First-principles data

According to rev-vdW-DF2, the reaction CH3NH2* → CH3NH* + H* on Ni-terminated δ-Ni2Si(100) (axes b < a < c) has a d_TS(N-H), breaking bond of 1.42 angstrom, an absolute value of the transition-state imaginary frequency, frozen slab of 1043 cm⁻¹, a transition-state net Bader charge of the adsorbate of -0.29 e and a ZPE difference between transition state and initial state of -0.18 eV.
According to DD-PBE0, one N atom replacing one O atom in amorphous In-Ga-Zn oxide (In:Ga:Zn atomic ratio 2:1:1) (O site originally coordinated by Zn (1.97 Å) and three In (2.16, 2.18 and 2.26 Å)) (remark: a learned potential made the glass; not checked against measurements, and a related check on crystals missed; a single hole may be bound too weakly; one site in one model) has a (+/0) thermodynamic transition level below the conduction band edge of 1.35 eV, a (0/-) thermodynamic transition level below the conduction band edge of 1.28 eV, a (+/0) thermodynamic transition level above the valence band edge of 1.90 eV and a (0/-) thermodynamic transition level above the valence band edge of 1.97 eV.
According to HSE06 on r2SCAN geometries, an O atom (neighbours Ga at 1.88 Å (which has 4 O), Zn at 1.94 Å (4 O), In at 2.09 Å (4 O), Zn at 2.44 Å (5 O); 3.27 Å from the defect) at interstitial H (charge -1; as H on metal; nearest metals In at 1.8 Å, In at 2.0 Å, Ga at 2.7 Å, Zn at 2.7 Å and Zn at 3.0 Å) in InGaZnO4 (amorphous) (remark: such values missed their lab check; a learned potential made the glass; usually not the lowest form at this charge; includes a lasting rearrangement of the glass) has a NQCC C_Q for ¹⁷O of 4.88 MHz and an asymmetry parameter of the nuclear quadrupole interaction of 0.14.
According to transition-state theory on rev-vdW-DF2//r2SCAN+rVV10, (cyclopentadienyl)indium adsorbed on TiN (100), bare (1.16 nm² of surface per supercell) (remark: not checked against measurements; its electronic state is in doubt) has an activation energy for molecular desorption from the Arrhenius equation at 250 °C of 0.56 eV, a decadic logarithm of the molecular desorption rate constant in s⁻¹ at 150 °C of 9.4, a decadic logarithm of the molecular desorption rate constant in s⁻¹ at 250 °C of 10.7, a decadic logarithm of the molecular desorption rate constant in s⁻¹ at 350 °C of 11.5 and a decadic logarithm of the molecular desorption rate constant in s⁻¹ at 450 °C of 12.1.
At the PBE0-D3(BJ)//ωB97X-D3(BJ) level, the gas-phase dissociative ionization e⁻ + c-C4H6F2 → C4H6F (SMILES F[C]1CCC1) + F⁺ + 2 e⁻ (parent molecule: 1,1-difluorocyclobutane) shows a 0 K thermochemical limit for the reaction of 22.50 eV.
According to r²SCAN, a nearest-neighbor Vac(Ge)–P(Ge) pair in diamond-cubic Ge (Fd-3m, No. 227) (at the experimental lattice parameters, charge state -3) has a QTAIM charge of a single Ge atom 2.5 Å away from the defect centre of 0.12 e, a mean Bader charge on 2 Ge atoms at 2.6 Å from the defect centre of 0.09 e, a mean Bader charge on 3 Ge atoms at 3.0 Å from the defect centre of 0.15 e, a mean Bader charge on 4 Ge atoms at 4.0 Å from the defect centre of -0.02 e, a mean Bader charge on 2 Ge atoms at 4.1 Å from the defect centre of -0.03 e and a mean Bader charge on 3 Ge atoms at 4.9 Å from the defect centre of -0.04 e.
At the BEEF-vdW on rescaled rev-vdW-DF2 geometries level, Ta in place of one Si atom 0.6 Å below the Si-terminated C54-TiSi2(111) surface (axes a < b < c) (remark: the same calculation in rev-vdW-DF2 missed its lab check on pure metals; the clean surface is partly reconstructed) shows a Ta-for-Si substitution energy vs. solid tantalum and silicon of 2.30 eV and a solute segregation energy (zero at the corresponding site 4.4 Å deep, negative where this site is more stable) of 0.76 eV.
At the r²SCAN level, a Zn atom (bonded to 4 O; 1.79 Å from the defect) at an O vacancy (charge +2; the missing O was bonded to 1 In, 1 Ga and 2 Zn; nearest metals Zn at 1.8 Å, In at 2.3 Å, Zn at 2.5 Å, Zn at 3.0 Å and Ga at 3.1 Å) in amorphous In-Ga-Zn oxide (In:Ga:Zn = 1:1:2) (remark: not checked against measurements; a learned potential made the glass; includes a lasting rearrangement of the glass; without the cell's charged background, about 0.2 eV higher per unit of positive charge; with the core hole its sign may differ) shows a Zn 1s BE shift (initial state only) vs. mean Zn BE of the defect-free film of 0.34 eV and an initial-state Zn 1s core-level binding energy shift relative to the same atom in the defect-free structure of 0.35 eV.
At the CCSD(T)//ωB97X-D3(BJ) level, gas-phase SeO2Br2 fragmenting into SeOBr2 and atomic oxygen (remark: not checked against measurements) shows a bond dissociation energy at 0 K of 2.33 eV.
At the ωB97M-V without VV10//ωB97X-D3(BJ) level, gaseous Ga(NH3) (name: amminegallium) (remark: not checked against measurements) shows an electronic contribution to the mean static polarizability of 13.4 Å^3.
At the r2SCAN on r2SCAN+rVV10 geometries level, a surface Hf atom (bonded to 6 O, and to Cl of the adsorbate; 1.3 Å below the adsorbate-free surface's top heavy atom; one of 2 alike) beside intact adsorbed BCl3 on bare (-111) surface of monoclinic HfO2 (adsorption density 0.76 nm⁻²) shows a ground-state q_Bader(Hf) of 2.63 e and a Bader charge of Hf with the core hole (hole charge included) of 2.75 e.
At the RPA@PBEsol//r2SCAN+rVV10 level, AlMe3 adsorbed on hydroxylated bixbyite In2O3(111), with 3.4 bridging OH per nm² (coverage 0.56 per nm², intact) (remark: not checked against measurements; counts from the monomer, though the vapour can be largely dimers; at best metastable, as a reacted form is lower in r2SCAN+rVV10) shows an adsorption energy (negative if bound) of -1.81 eV.